{"formula": "amorphous In-Ga-O with In:Ga = 2:1", "case": "In atom (bonded to 6 O at 2.07 to 2.65 Å), pristine, quenched model 5", "xc": "LAK on r2SCAN geometries", "remark": "such values missed their lab check, which had only other elements; a learned potential made the glass", "QCC C_Q for In-115 [MHz]": 318}
{"formula": "amorphous-phase In2O3", "case": "In atom (bonded to 5 O at 2.04 to 2.20 Å), pristine, quenched model 7", "xc": "r2SCAN with semicore states", "remark": "such values missed their lab check, which had only other elements; a learned potential made the glass", "QCC C_Q for In-115 [MHz]": 117}
{"formula": "amorphous In-Zn-O with In:Zn = 2:1", "case": "In atom (bonded to 4 O; to 5 O without the defect; 2.52 Å from the defect) at an O vacancy (charge +2; the missing O was bonded to 1 In and 3 Zn; nearest metals Zn at 1.9 Å, Zn at 2.3 Å, Zn at 2.4 Å, In at 2.5 Å and In at 3.3 Å)", "xc": "r²SCAN", "remark": "such values missed their lab check, which had only other elements; a learned potential made the glass", "QCC C_Q for In-115 [MHz]": 94, "asymmetry parameter η of the electric field gradient tensor": 0.81}